Q: What does B2GP-PLYP-D3(BJ)//ωB97X-D3(BJ) give for the gas-phase dissociative electron attachment e⁻ + ZnH(NHtBu) → ZnH⁻ + NHtBu (remark: not checked against measurements)?
A: The 0 K thermochemical limit for the reaction is 2.68 eV.

Q: What does PBE0-D3(BJ)//ωB97X-D3(BJ) give for the gas-phase dissociative electron attachment e⁻ + Rh(EtCp)(cod) → Rh(EtCp)⁻ + cod (cod: 1,5-cyclooctadiene) (remark: not checked against measurements)?
A: The 0 K thermochemical limit for the reaction is 3.06 eV.